First-principles data

We ran r2SCAN+rVV10 on the (123) surface of Tl4TiO4 in I-4 and found that its surface energy per unit area is 0.39 J/m².

We ran r2SCAN+rVV10 on the (0001) surface of KCu2Sb in P-3m1 and found that its surface energy per unit area is 0.21 J/m².

We ran DFT-LDA on the (105) surface of MoC in I41md and found that its surface energy per unit area is 3.85 J/m².

When the (120) surface of TlMg7RhSn15O40 in P1 is calculated with r2SCAN meta-GGA (remark: may be polar), the surface energy per unit area is 0.93 J/m².

When the (010) surface of Si15O8N14 in Pc is calculated with r2SCAN meta-GGA, the surface energy per unit area is 2.10 J/m².

When the (100) surface of Rb4AsCl3 in P2_1 is calculated with r2SCAN+rVV10, the surface energy per unit area is 0.20 J/m².

When the (210) surface of Mg2SnSiN4 in Pc is calculated with r2SCAN meta-GGA (remark: may be polar), the surface energy per unit area is 1.97 J/m².

We ran r2SCAN meta-GGA on the (111) surface of Co2ZrIn in Fm-3m and found that its surface energy per unit area is 2.26 J/m².

When the (111) surface of VFeRuAl in P4/nmm (nonmagnetic calculation) is calculated with r2SCAN meta-GGA, the surface energy per unit area is 3.34 J/m².

We ran r2SCAN meta-GGA on the (110) surface of K2ZnSe2 in Ibam and found that its surface energy per unit area is 0.27 J/m².

When the (201) surface of CoNi2Si3 in Cmmm is calculated with r2SCAN meta-GGA, the surface energy per unit area is 1.81 J/m².

We ran r2SCAN meta-GGA on the (10-12) surface of ScTiN2 in P63/mmc and found that its surface energy per unit area is 1.98 J/m².

When the (10-14) surface of TaCu3Po3Se in R3m is calculated with r2SCAN meta-GGA (remark: may be polar), the surface energy per unit area is 0.51 J/m².

We ran r2SCAN meta-GGA on the (01-13) surface of AlSiCN in P3m1 (remark: may be polar) and found that its surface energy per unit area is 3.05 J/m².

When the (110) surface of Ni20Zn3B6 in Fm-3m (nonmagnetic calculation) is calculated with r2SCAN meta-GGA, the surface energy per unit area is 2.44 J/m².

When the (10-17) surface of Nb2W7C8O2 in R3m is calculated with r2SCAN meta-GGA (remark: perhaps lowered by a distortion), the surface energy per unit area is 3.39 J/m².

When the (112) surface of PtRuP8F24 in Cmm2 is calculated with r2SCAN+rVV10, the surface energy per unit area is 0.11 J/m².

We ran r2SCAN meta-GGA on the (111) surface of Ti4TaGe3 in I4/mcm and found that its surface energy per unit area is 2.01 J/m².

We ran r2SCAN meta-GGA on the (111) surface of Ca3Cu4Zn4 in I-43m and found that its surface energy per unit area is 1.09 J/m².

When the (0001) surface of CsSc2S3 in P-3m1 is calculated with DFT-LDA, the surface energy per unit area is 0.46 J/m².

When the (01-18) surface of Ge3Te2O12 in R-3 is calculated with r2SCAN meta-GGA (remark: may be polar), the surface energy per unit area is 0.80 J/m².

When the (001) surface of Hf3Pt2CuInSn2 in Imm2 is calculated with r2SCAN meta-GGA (remark: may be polar), the surface energy per unit area is 1.92 J/m².

We ran r2SCAN meta-GGA on the (001) surface of ZnScGaO4 in P2/m and found that its surface energy per unit area is 0.38 J/m².

We ran r2SCAN meta-GGA on the (010) surface of Zn5O4F2 in Cm and found that its surface energy per unit area is 0.86 J/m².